## amorphous InGaZnO4, O atom (neighbours Ga at 1.85 Å (which has 4 O), Zn at 2.01 Å (4 O), Ga at 2.09 Å (5 O), Zn at 2.21 Å (5 O); 3.75 Å from the defect) at an O vacancy (charge 0; the missing O was bonded to 2 In and 1 Zn; nearest metals In at 1.8 Å, In at 1.8 Å, Zn at 2.9 Å, Zn at 3.4 Å and Ga at 3.6 Å)
r2SCAN with half a core hole results
remark: such values missed their lab check; a learned potential made the glass
shift of the onset of the O K-edge absorption (relative to the same atom without the defect): 0.44 eV
shift of the centroid of the O K-edge absorption (relative to the same atom without the defect): 0.16 eV